Crystal, System, Method, Remark, Result
bare InP(110) surface with no adsorbates, "band of the symmetric Si-C stretch of CH3 bonded to Si (one mode per cell) at the reacting site after the step SiMe3(NMe2) → SiMe3* + NMe2*, 1.5 nm² per periodic cell", DFT (PBEsol), "not checked against measurements; the product may have lower forms; rough, from few k-points", "infrared intensity (per cell, summed over both in-plane directions) 36 km/mol"
"H₂S-covered zinc-blende ZnS(110) (one molecule per topmost Zn, degree of dissociation into SH and H equal to 1/3)", "band of the wag of SH2 bonded to Zn (mixed with the rock of SH2 bonded to Zn; the lower in wavenumber of 2 such; 2 modes per cell) at the reacting site before the step S-H* + HfCl4 → S-HfCl3* + HCl, 1.2 nm² per periodic cell", rev-vdW-DF2, not checked against measurements, "infrared intensity (per cell, field normal to the surface) 6.1 km/mol"
pristine Ru(0001) slab, "band of the twist of CH2 bonded to three Ru (mixed with the antisymmetric Ru-C stretch of CH2 bonded to three Ru; one mode per cell) at the reacting site after the step Me* → CH2* + H* (earlier: Me is adsorbed alone), 1.0 nm² per periodic cell", r2SCAN+rVV10, not checked against measurements; the product may have lower forms, "infrared intensity (per cell, field normal to the surface) 0.0 km/mol"
α-cristobalite SiO2(101) with 4.9 single silanols per nm², "band of the bend of CH bonded to two C and Hf (the 5th highest in wavenumber of 6 such; 4 modes per cell) at the reacting site after the step O-H* + HfCp2Me2 → O-Hf(C5H5)2Me* + CH4, 1.6 nm² cell", DFT (PBEsol), "not checked against measurements; the product may have lower forms; rough, from few k-points", "infrared intensity (per cell, summed over both in-plane directions) 46 km/mol"
H/Si(100)-(2×1) at 1 ML coverage (one H on each dimerized Si), "band of the rock of CH3 bonded to N (mixed with the antisymmetric deformation of CH3 bonded to N; the highest in wavenumber of 3 such; one mode per cell) at the reacting site after the step Si-H* + Mo(NtBu)2(NMe2)2 → Si-Mo(NtBu)2(NMe2)* + HNMe2, 1.2 nm² per periodic cell", DFT (PBEsol), not checked against measurements; the product may have lower forms, "infrared intensity (per cell, field normal to the surface) 0.0 km/mol"
amorphous InGaZnO4 with 6.9 OH per nm², "band of the bend of OH bonded to Ga (one mode per cell) at the reacting site after the step O-SiH2(NEt2)* + H2O → O-SiH2(OH)* + HNEt2 (earlier: SiH2(NEt2)2 binds at O-H and loses NEt2 as HNEt2), 1.2 nm² cell", DFT (PBEsol), "not checked against measurements; one small patch, and a learned potential made the glass; the product may have lower forms", "infrared intensity (per cell, field normal to the surface) 11 km/mol"
otherwise H-saturated Ge(110) surface, "band of the wag of BH2 bonded to Ge (one mode per cell) at the reacting site after the step BH3(g) → BH2* + H* (at two bonded surface atoms (bare Ge and bare Ge)), 1.4 nm² per periodic cell", r2SCAN+rVV10, not checked against measurements; the product may have lower forms, "infrared intensity (per cell, field normal to the surface) 1.8 km/mol"
β-Si3N4(0001) with 6.0 NH2 and 6.0 NH per nm², "band of the N-H stretch of hydrogen-bonded NH2 bonded to Hf and Si (one mode per cell) at the reacting site before the step N-HfCl3* + NH3 → N-HfCl2(NH2)* + HCl (earlier: HfCl4 binds at N-H and loses Cl as HCl), 1.5 nm² cell", r2SCAN+rVV10, not checked against measurements, "infrared intensity (per cell, field normal to the surface) 30 km/mol"